Computed values

With r²SCAN ΔSCF on r²SCAN+rVV10 geometries, we obtain for a C atom (bonded to 3 H and In; one of 2 alike) of intact adsorbed InMe2Cl on α-cristobalite SiO2(101) with 4.9 single silanols per nm² (coverage 0.61 per nm²) (remark: its lab check passed, but had no case like this) a C 1s binding energy (referenced to the vacuum level of the adsorbate-free surface, calibrated to one measured line) of 289.37 eV.

Calculations on a surface Hf atom (bonded to 5 O and F, and to Cl of the adsorbate; 3.4 Å below the adsorbate-free surface's top heavy atom) beside intact adsorbed SiMe3Cl on amorphous HfO2 with 6.7 F atoms/nm² (surface coverage 0.84 nm⁻²) with r²SCAN+rVV10 (remark: one small patch, and a learned potential made the glass; the surface is metastable, as it has a lower form) yield a minimum Hf–O bond length of 1.96 Å, a d_max(Hf–O) of 2.53 Å, a bonded Hf–F distance of 2.10 Å and a bond length between surface Hf and adsorbate Cl of 2.87 Å.